Calculated properties

crystal; symmetry; system; method; result
(100) HfPtZn surface; Cmcm; slab thickness = 6.5 Å; r2SCAN; work function Φ 4.54 eV
HfTiS₂Se₂; C2/m; -; rVV10; formation enthalpy -1.37 eV per atom
Sn₃S₄Se₂; P3m1; -; MACE-MPA-0+D3(BJ) (machine-learned potential); bulk modulus K 35 GPa
In₃AlAs₂Sb₂; P1; neutral Sb vacancy (next to 1 Al and 3 In), pure-element reservoirs, 32-atom supercell; r2SCAN; defect formation energy 2.53 eV